DFT results

We ran SevenNet-l3i5 (machine-learned potential) on Al1 Mn1 Sn1 in P4/nmm, #129 and found that its formation energy per atom is -0.14 eV atom⁻¹.
When NiCuAl6 in P-6m2 (at 12 GPa) is calculated with GGA-PBEsol, the calculated Eg is 0.00 eV.
When Hf1 Nb2 Si8 Ti1 in Cm, #8 is calculated with GGA-PBE, the DOS near EF (about ±0.4 eV) is 0.405 states/eV per atom.
We ran GGA-PBE on Cd1 Pb1 Te2 in R3m, #160 and found that its lowest zone-center optical phonon frequency (negative if imaginary) is 15.34 cm^-1.
We ran GGA-PBEsol on Ni3 O6 W1 in R3, #146 and found that its calculated density is 7.652 g/cm³, its average nearest-neighbor distance is 1.933 angstrom, its lattice constant a is 4.968 angstrom, its lattice parameter c is 13.89 angstrom and its W-site bond length averaged over the 6 nearest neighbours is 1.953 angstrom.
We ran GGA-PBE on Cd1 Mn1 O2 in R-3m, #166 and found that its average vF is 2.374 10⁵ m/s and its largest single-site spin moment (m_max) is 4.303 μ_B.
We ran GGA-PBE on Al1 C4 Si1 Ti6 in P-6m2, #187 (+2% biaxial strain in the (0001) plane) and found that its atomic volume is 12.8 A^3/atom.
When PdIn in Pm-3m is calculated with GGA-PBEsol (remark: without LO-TO splitting), the top zone-centre optical mode is 145 cm^-1.